r2SCAN predicts that a Ga atom (bonded to 5 O and 1 H; to 4 O without the defect; 1.81 Å from the defect) at interstitial H (charge -1; as H on metal; nearest metals Zn at 1.6 Å, Ga at 1.8 Å, Ga at 2.6 Å, Ga at 3.2 Å and In at 3.2 Å) in a-In–Ga–Zn–O with cation ratio In:Ga:Zn = 1:2:1 (remark: not checked against measurements; a learned potential made the glass; usually not the lowest form at this charge; includes a lasting rearrangement of the glass; without the cell's charged background, about 0.2 eV higher per unit of positive charge; with the core hole its sign may differ) has an initial-state contribution to the Ga 1s binding energy shift from the average over Ga atoms in the defect-free film of -0.17 eV and an initial-state contribution to the Ga 1s binding energy shift, referenced to the same atom with no defect present of -0.28 eV.
ωB97M-V//r2SCAN+rVV10 gives the ligand transfer F* + BBr3 → Br* + BFBr2, which hands Br to a top Si atom (originally bonded to 3 O and 1 F) on amorphous SiO$_{2}$ with 4.1×10¹⁴ F atoms/cm² (surface area of 1.45 nm² per cell) (remark: r2SCAN+rVV10 missed its lab check on barriers; one patch of a glass that a learned potential made; the surface is metastable, as it has a lower form) a ΔE‡ relative to the adsorbed state of 1.59 eV, a transition-state energy relative to the separated reactants of 1.03 eV, a barrier for the reverse step, starting from the adsorbed products of 1.55 eV and a highest overall barrier between any state and a later state, with the desorption step counted of 1.59 eV.
DD-r2SCAN predicts that the $\mathrm{La_{Al}}$-$\mathrm{Ga_{Al}}$ associate in α-aluminum oxide (lowest-energy configuration for each charge state) (remark: the supercell may bias an open shell's anisotropy; not checked against measurements) has a dE_f/dε_∥ ((001) biaxial strain, tension positive, charge state +1, E$_{F}$ = E$_{VBM}$) of -621 meV/%, a strain derivative of the defect formation energy for uniaxial stress along [100] (tensile strain positive), charge state +1, E$_{F}$ at the VBM, minimum over defect orientations of -262 meV/% and a maximum strain derivative of the defect formation energy over orientations, uniaxial tension along [100], charge state +1, Fermi level at the VBM of -186 meV/%.
DD-RSH-CAM gives Pt on Al's site in luzonite Ga3AlAs4 [P-43m] (an ordered alloy) (remark: a charge may not be stable) a most positive stable charge state of 2 e.
G0W0@ωB97X-D3(BJ)//ωB97X-D3(BJ) predicts that gaseous ZnEt(OSiMe3) (name: ethyl(trimethylsiloxo)zinc) (remark: not checked against measurements) has an ionization energy of occupied level 20, counted from the highest, degenerate levels grouped of 28.6 eV.
HSE06 predicts that the $\mathrm{Rh_{i}}$ defect in gallium(III) arsenide (GaAs) (net spin moment: 1 μB for charge 0, 0 μB for charge -1) (remark: such values missed their lab check) has an E(q = 0, R$_{eq}$ of q = -1) − E(q = 0, R$_{eq}$ of q = 0) of 0.37 eV and an E(q = -1, R$_{eq}$ of q = 0) − E(q = -1, R$_{eq}$ of q = -1) of 0.48 eV.
r2SCAN gives oxygen-vacancy–nitrogen complex near the amorphous HfO$_{2}$/amorphous SiO$_{2}$ interface (model no. 2) (depth in a-HfO$_{2}$ = 0.3 Å, relative to interface 1) (remark: one site in one model; the same calculation in HSE06 missed its lab check) a (+1/0) charge transition level above the a-HfO$_{2}$ VBM of 1.34 eV and a (0/-1) charge transition level above the a-HfO$_{2}$ VBM of 1.77 eV.
PBEsol on r2SCAN+rVV10 geometries gives NaTaO$_{3}$ perovskite (epitaxial (110) film, 0% in-plane biaxial strain, P$\bar{1}$ symmetry, axes a$_{pc}$ ≤ b$_{pc}$) (remark: this method missed its lab check) an aa component of the electronic dielectric tensor of 5.26, a high-frequency dielectric constant along b of 5.28 and an optical-frequency dielectric constant for E ∥ c of 5.27.
RPBE ΔSCF on r2SCAN+rVV10 geometries gives an F atom (in ClF, which has no bond to the surface; bonded to Cl) of reacted ClF3 (split into ClF2 (on Ti) and F (on Ti)) on NH/TiN(111) (1 ML, bulk-continuation N sites) (areal coverage of 1.08 per square nanometer) (remark: not checked against measurements; an idealized termination; other products may be lower; a charge-transfer final state, so the main line may lie higher) a ΔE$_{B}$(F 1s) + Φ(adsorbate-free surface), relative to the average over 3 F bonded to Cl in gaseous ClF$_{3}$ of -6.74 eV.
r2SCAN gives an In atom (bonded to 5 O; 2.73 Å from the defect) at interstitial H (charge +1; as a hydroxyl; nearest metals Zn at 2.3 Å, In at 2.7 Å, Zn at 2.8 Å, In at 2.9 Å and Zn at 3.0 Å) in In-Zn-O in the amorphous phase (In:Zn at. ratio 1:2) (remark: not checked against measurements; a learned potential made the glass; includes a lasting rearrangement of the glass; without the cell's charged background, about 0.2 eV higher per unit of positive charge; with the core hole its sign may differ) an initial-state contribution to the In 1s binding energy shift from the average over In atoms in the defect-free film of -0.01 eV and an initial-state contribution to the In 1s binding energy shift, referenced to the same atom with no defect present of 0.31 eV.
LAK ΔSCF on r2SCAN geometries gives an O atom (of a hydroxyl; neighbours Ga at 1.94 Å (which has 3 O), Ga at 2.03 Å (6 O), Zn at 2.10 Å (5 O); H at 1.019 Å; 1.02 Å from the defect) at interstitial H (charge -1; as a hydroxyl; nearest metals Zn at 2.5 Å, Ga at 2.5 Å, Ga at 2.6 Å, Ga at 2.6 Å and Ga at 2.8 Å) in Ga-Zn-O in the amorphous phase (Ga:Zn at. ratio 5:1) (remark: a learned potential made the glass; metals trap two of the electrons; without the cell's charged background, about 0.2 eV higher per unit of positive charge) an O 1s XPS binding energy shift vs. the mean over O atoms in the defect-free film of 0.57 eV.
r2SCAN with semicore states gives an In atom (bonded to 5 O at 2.08 to 2.36 Å) in amorphous-phase In$_{2}$O$_{3}$ (pristine, quenched model 7) (remark: such values missed their lab check, which had only other elements; a learned potential made the glass) an indium-115 quadrupolar coupling C_Q of 263 MHz.